Calculated properties

DFT (PBE) gives ordered Mg0.25Zn0.75O (R3m, #160) (-1.5% (10-10) biaxial strain, out-of-plane dimension fixed) a mean nearest-neighbor separation of 1.977 Å, a shortest Mg nearest-neighbour distance of 1.965 Å and a longest center-to-vertex distance in the Mg coordination polyhedron of 1.969 Å.
DFT (PBEsol) predicts that HfTi2VO8 (Pmmm, #47) (under uniaxial strain of -3% in the [001] direction, other dimensions fixed) has a mean nearest-neighbor separation of 1.933 Å, a shortest O nearest-neighbour distance of 1.899 Å and a longest center-to-vertex distance in the O coordination polyhedron of 2.021 Å.
r2SCAN meta-GGA gives CdPbSSe (Pmm2, #25) (in the CdHgSSe lattice) a mean nearest-neighbor separation of 2.530 Å and a mean distance between the lead site and the 4 closest atoms of 2.748 Å.
DFT (PBEsol) gives Ba2TiTaO6 (P4/mmm, #123) (-3% (110) biaxial strain, out-of-plane dimension fixed) a mean nearest-neighbor separation of 2.131 Å, a shortest O nearest-neighbour distance of 1.952 Å and a longest center-to-vertex distance in the O coordination polyhedron of 2.030 Å.
DFT (PBEsol) predicts that La3FeAl2O9 (P4/mmm) (+2% biaxial strain in the (110) plane, other dimensions held) has a mean nearest-neighbor separation of 2.061 Å, a shortest Al nearest-neighbour distance of 1.905 Å and a longest center-to-vertex distance in the Al coordination polyhedron of 1.925 Å.
DFT (PBEsol) predicts that Mg3Na2P2S (P4/mmm) (-2.4% biaxial strain in the (001) plane, other dimensions held) has a mean nearest-neighbor separation of 2.574 Å, a shortest Na nearest-neighbour distance of 2.655 Å and a longest center-to-vertex distance in the Na coordination polyhedron of 3.253 Å.
DFT (PBEsol) predicts that ordered W0.75Mo0.25O3 (Pmm2, #25) (+1.5% (100) biaxial strain, out-of-plane dimension fixed) has a mean nearest-neighbor separation of 1.832 Å, a shortest O nearest-neighbour distance of 1.717 Å and a longest center-to-vertex distance in the O coordination polyhedron of 1.915 Å.
DFT (PBEsol) gives a sheet of Sb6STe8 (ε_biax = +1.6% in plane) a mean nearest-neighbor separation of 2.989 Å, a thickness excluding van der Waals radii of 7.147 Å, a shortest Sb nearest-neighbour distance of 2.939 Å and a longest center-to-vertex distance in the Sb coordination polyhedron of 3.130 Å.
DFT (PBEsol) predicts that EuSe (Fm-3m, #225) (in the EuS lattice) has a mean nearest-neighbor separation of 2.857 Å and a mean distance between the selenium site and the 6 closest atoms of 2.857 Å.
r2SCAN meta-GGA predicts that a sheet of ordered MoS1.5Se0.5 (uniaxially strained by +1.5% along a shortest lattice vector, transverse dimensions unchanged) has a mean nearest-neighbor separation of 2.424 Å, a thickness excluding van der Waals radii of 3.244 Å, a shortest Mo nearest-neighbour distance of 2.395 Å and a longest center-to-vertex distance in the Mo coordination polyhedron of 2.535 Å.
DFT (PBEsol) gives a sheet of TiPSe3 a mean nearest-neighbor separation of 2.316 Å, a thickness excluding van der Waals radii of 3.299 Å, a unit cell dimension a of 6.207 Å and a mean radius of the first coordination shell around the selenium site of 2.252 Å.
DFT (PBEsol) predicts that NiRu (R-3m) (on the lattice of NiFe) has a mean nearest-neighbor separation of 2.474 Å and a mean distance between the ruthenium site and the 12 closest atoms of 2.480 Å.
r2SCAN meta-GGA predicts that ordered PbZr0.5Ti0.5O3 (I4mm, #107) (-2.4% (001) biaxial strain, out-of-plane dimension fixed) has a mean nearest-neighbor separation of 2.035 Å.
DFT (PBE) predicts that alpha-quartz GeO2 (P3221) (+2% biaxial strain in the (10-10) plane, other dimensions held) has a mean nearest-neighbor separation of 1.769 Å, a shortest Ge nearest-neighbour distance of 1.768 Å and a longest center-to-vertex distance in the Ge coordination polyhedron of 1.773 Å.
r2SCAN meta-GGA gives Cd2HgZn3S6 (P3m1, #156) (in the Mg2HgZn3S6 lattice) a mean nearest-neighbor separation of 2.367 Å and a mean distance between the cadmium site and the 4 closest atoms of 2.479 Å.
r2SCAN meta-GGA predicts that ordered Mg0.75Zn0.25Te (Cmmm, #65) (under uniaxial strain of +3% in the [001] direction, other dimensions fixed) has a mean nearest-neighbor separation of 2.826 Å, a shortest Te nearest-neighbour distance of 2.662 Å and a longest center-to-vertex distance in the Te coordination polyhedron of 3.172 Å.